Calculated properties

Crystal; Space group; Case; Method; Result; measured
ordered Mg0.4Zn0.6O; I-4m2; (001) biaxial strain, ε∥ = -3%, ε⊥ = 0; HSE06+BSE; "binding energy of the lowest direct exciton 0.504 eV; energy of the lowest bright exciton 2.752 eV; refractive index at 589 nm with excitons 1.992"; -
CsLiTeCl6; P312; -; G0W0+BSE; "binding energy of the lowest direct exciton 1.321 eV; energy of the lowest bright exciton 4.095 eV; refractive index at 589 nm with excitons 1.860"; -
Cs3TlF4; R3m; -; HSE06+BSE; "binding energy of the lowest direct exciton 1.485 eV; energy of the lowest bright exciton 4.357 eV; refractive index at 589 nm with excitons 1.778"; -
Li5Br4F; R-3m; -; HSE06+BSE; "binding energy of the lowest direct exciton 0.554 eV; energy of the lowest bright exciton 5.120 eV; refractive index at 589 nm with excitons 1.940"; -
Zr2N2O; I4/mmm; -; HSE06+BSE; "binding energy of the lowest direct exciton 0.292 eV; energy of the lowest bright exciton 2.773 eV; refractive index at 589 nm with excitons 2.558"; -
MgSc2O4; Fd-3m; -; HSE06+BSE; "binding energy of the lowest direct exciton 0.651 eV; refractive index at 589 nm with excitons 2.023"; -
BaCa2SrTaNbO9; P3m1; -; HSE06+BSE; "binding energy of the lowest direct exciton 0.795 eV; refractive index at 589 nm with excitons 2.060"; -
lithium aluminate; I-42d; -; HSE06+BSE; "binding energy of the lowest direct exciton 0.761 eV; energy of the lowest bright exciton 6.405 eV; refractive index at 589 nm with excitons 1.733"; LiAlO2 (orthorhombic, Pna21): refractive index = 1.615 (at 589 nm, greatest principal value)
calcium oxide; -; -; HSE06+BSE; "binding energy of the lowest direct exciton 0.482 eV; energy of the lowest bright exciton 5.153 eV; refractive index at 589 nm with excitons 2.024"; refractive index = 1.837 (cubic, 293 K)
Sc2Al2GeO8; C2/m; -; HSE06+BSE; "binding energy of the lowest direct exciton 0.792 eV; energy of the lowest bright exciton 5.075 eV; refractive index at 589 nm with excitons 1.968"; -
CsKH2I4; I422; at 1.5 GPa; HSE06+BSE; "binding energy of the lowest direct exciton 0.694 eV; energy of the lowest bright exciton 4.057 eV; refractive index at 589 nm with excitons 2.192"; -
KLiSeO4; F-43m; -; HSE06+BSE; "binding energy of the lowest direct exciton 2.589 eV; energy of the lowest bright exciton 4.876 eV; refractive index at 589 nm with excitons 1.581"; -
scheelite-type CaMoO4; I41/a; -1% biaxial strain in the (001) plane; HSE06+BSE; "binding energy of the lowest direct exciton 1.349 eV; energy of the lowest bright exciton 3.859 eV; refractive index at 589 nm with excitons 2.112"; unstrained CaMoO4 (powellite, I41/a): refractive index = 1.97 (at 589 nm, anisotropic crystal)
ZnAlBO4; I-4; +0.8% biaxial strain parallel to (001); HSE06+BSE; "binding energy of the lowest direct exciton 0.584 eV; energy of the lowest bright exciton 5.742 eV; refractive index at 589 nm with excitons 1.780"; -
Cs2CaI3Cl; Immm; -; HSE06+BSE; "binding energy of the lowest direct exciton 1.052 eV; energy of the lowest bright exciton 4.079 eV; refractive index at 589 nm with excitons 1.947"; -
SrCoO6Br; P312; uniaxial strain ε = +0.5% along [0001]; HSE06+BSE; "binding energy of the lowest direct exciton 1.074 eV; energy of the lowest bright exciton 2.150 eV"; -